{"compound": "In4BP2As3", "space_group": "#160", "method": "PET-OMAD-S (machine-learned potential)", "lowest optical phonon at the zone centre (negative if imaginary) [cm⁻¹]": 31.21}
{"compound": "ZnBa2SeO6", "space_group": "#225", "method": "PET-OMat-S (machine-learned potential)", "lowest optical phonon at the zone centre (negative if imaginary) [cm⁻¹]": 105.1}
{"compound": "RuRhCo", "space_group": "P3m1", "method": "PET-OMat-S (machine-learned potential)", "lowest optical phonon at the zone centre (negative if imaginary) [cm⁻¹]": 75.98}
{"compound": "Ni4PtFeMn4", "space_group": "#83", "method": "r²SCAN+rVV10", "lowest optical phonon at the zone centre (negative if imaginary) [cm⁻¹]": 93.08}
{"compound": "IrAg2Br6", "space_group": "#148", "method": "rVV10", "lowest optical phonon at the zone centre (negative if imaginary) [cm⁻¹]": 32.26}
{"compound": "Cu2Rh7Sr3", "space_group": "#166", "method": "DFT-PBEsol", "lowest optical phonon at the zone centre (negative if imaginary) [cm⁻¹]": 76.80}
{"compound": "SnAuNi2", "space_group": "#216", "method": "PET-OMat-S (machine-learned potential)", "lowest optical phonon at the zone centre (negative if imaginary) [cm⁻¹]": 109.1}
{"compound": "Ta12Cu3Ni", "space_group": "I4/mmm", "method": "MACE-MPA-0 (machine-learned potential)", "lowest optical phonon at the zone centre (negative if imaginary) [cm⁻¹]": -58.42}
{"compound": "Fr2NaLiTe2", "space_group": "P-4m2", "method": "PET-MAD-S 1.6 (machine-learned potential)", "lowest optical phonon at the zone centre (negative if imaginary) [cm⁻¹]": 31.10}
{"compound": "CdZrO3 (cadmium zirconate)", "space_group": "#62", "method": "SOGGA", "lowest optical phonon at the zone centre (negative if imaginary) [cm⁻¹]": -33.60}
{"compound": "Ge2N2O", "space_group": "#44", "system": "under biaxial strain of -1% in the (100) plane", "method": "DFT-PBEsol", "lowest optical phonon at the zone centre (negative if imaginary) [cm⁻¹]": 182.7, "mean electronic relative permittivity": 4.172, "long-wavelength refractive index (mean over directions)": 2.043, "expt.": "Ge2N2O (phase not stated): refractive index = 1.8 (film, GeO2 layer nitrided by long ammonia anneal)"}
{"compound": "TlSbF6 (thallium hexafluoroantimonate)", "space_group": "#148", "method": "DFT-r2SCAN", "lowest optical phonon at the zone centre (negative if imaginary) [cm⁻¹]": 47.65}
{"compound": "Al2InSb3", "space_group": "#44", "method": "DFT-r2SCAN", "lowest optical phonon at the zone centre (negative if imaginary) [cm⁻¹]": 52.42}
{"compound": "Ti4ZnCaO8", "space_group": "#38", "method": "MACE-MPA-0 (machine-learned potential)", "lowest optical phonon at the zone centre (negative if imaginary) [cm⁻¹]": 28.42}
{"compound": "V5Ru", "space_group": "P4/mmm", "method": "DFT-PBEsol", "lowest optical phonon at the zone centre (negative if imaginary) [cm⁻¹]": 107.9}
{"compound": "CaMg2Co", "space_group": "Cmcm", "method": "SevenNet-l3i5 (machine-learned potential)", "lowest optical phonon at the zone centre (negative if imaginary) [cm⁻¹]": 84.37}
{"compound": "Sn2Co3Sb", "space_group": "#123", "method": "PET-OMat-S (machine-learned potential)", "lowest optical phonon at the zone centre (negative if imaginary) [cm⁻¹]": 40.92}
{"compound": "Cu3Ti4", "space_group": "#139", "method": "MACE-MPA-0 (machine-learned potential)", "lowest optical phonon at the zone centre (negative if imaginary) [cm⁻¹]": 99.54}
{"compound": "Ru2WTiSi4", "space_group": "#10", "method": "PET-OMat-S (machine-learned potential)", "lowest optical phonon at the zone centre (negative if imaginary) [cm⁻¹]": 56.89}
{"compound": "V2MoTaGeSi", "space_group": "#6", "method": "PET-OMat-S (machine-learned potential)", "lowest optical phonon at the zone centre (negative if imaginary) [cm⁻¹]": 89.37}
{"compound": "AlFeOsTi", "space_group": "#216", "method": "DFT-PBEsol", "lowest optical phonon at the zone centre (negative if imaginary) [cm⁻¹]": 194.8}
{"compound": "AlGa2Ni4La", "space_group": "#166", "method": "SevenNet-0 (machine-learned potential)", "lowest optical phonon at the zone centre (negative if imaginary) [cm⁻¹]": 59.83}
{"compound": "GaCoLaSi", "space_group": "#63", "method": "DFT-HSE06", "lowest optical phonon at the zone centre (negative if imaginary) [cm⁻¹]": 32.10}
{"compound": "CuRb2BrCl2I", "space_group": "#38", "method": "PET-OMat-S (machine-learned potential)", "remark": "not the ground state", "lowest optical phonon at the zone centre (negative if imaginary) [cm⁻¹]": 33.32}